Calculated properties

formula	symmetry	system	functional	remark	result
NbSnS2Se2	P-3m1	Al_Sn defect, 1 out of 4	rVV10	-	DOS within ~0.4 eV of E_F 0.363 states/eV per atom
GaAl4P4As	Cm	-	DFT (PBEsol)	-	polycrystalline P-wave velocity 6.934 km/s; isotropic aggregate V_S 3.897 km/s; Debye temperature Θ_D from the average sound velocity 469.0 K
MnCuGa(11-20)	P-6m2	thickness t = 8.1 Å	BEEF-vdW	-	work function 4.70 eV
Y2Sc2GaN5	R3m	neutral V_Y defect (site 2 of 2), 30 atoms per supercell, pure elements as reference	DFT (PBEsol)	doubtful	formation energy E_f 8.69 eV
Y3Mg2Ga	C2/m	-	r²SCAN+SOC	-	DOS within ~0.4 eV of E_F 0.771 states/eV per atom
MoMnGaC	P6_3mc	neutral V_Mo defect, 32-atom simulation cell	MS-PBEl	-	DOS within ~0.4 eV of E_F 0.407 states/eV per atom; spin polarization near the Fermi level -36.63 %; total magnetic moment per cell 17.46 Bohr magnetons; largest atomic spin magnetic moment 2.616 Bohr magnetons
V2MoAl	P42/mmc	W substituting for Mo, 12.5% W	DFT (r2SCAN)	-	unit-cell parameter a 4.785 Å; c-axis lattice parameter 4.962 Å; avg. dopant–NN distance (14 neighbors) 2.799 Å; volume change per atom 0.081 %
Ir3Pt	P4/mmm	neutral V_Ir defect (next to 12 Ir), 48-atom simulation cell	HSE12	-	DOS within ~0.4 eV of E_F 0.740 states/eV per atom
SrAg2Te2	P-3m1	(10-11) surface, 3.5 Å film	hybrid DFT (HSE06)	-	ionization energy 4.59 eV
Sc3As2Se	Immm	-	DFT (PBEsol)	-	volume 19.8 Å3/atom
NiCuAl	Cmcm	(001) surface, 5.7 Å film	DFT (LDA)	doubtful	DOS within ~0.2 eV of E_F 0.421 states/eV per atom
Ca2Mg5As3N2	I4/mmm	Sn_As defect (12-fold site), 1 out of 12	hybrid DFT (HSE06)	-	substitution energy E_sub 1.12 eV
Fr4AuBr3	Cmmm	neutral Br_Au defect, 32 atoms per supercell, pure elements as reference	r²SCAN+rVV10	-	formation energy E_f -3.86 eV
BaZn2	Imma	(110) surface, 8.4 Å film	hybrid DFT (HSE06)	doubtful: it includes the strain energy of another functional's geometry	surface energy 0.58 J/m2
Li2AgMnCl6	P1	Se_Cl defect (site 5 of 6), 5.56% Se substitution	hybrid DFT (HSE06)	doubtful	calculated maximum gap around the Fermi energy 1.697 eV; calculated E_gap (HOMO-LUMO) 0.700 eV; total magnetic moment per cell 11 Bohr magnetons; largest atomic spin magnetic moment 4.140 Bohr magnetons
Ca2Cu4Zn3Al	P-4m2	Pb_Al defect, 1 out of 4	DFT (PBEsol)	-	DOS within ~0.4 eV of E_F 0.449 states/eV per atom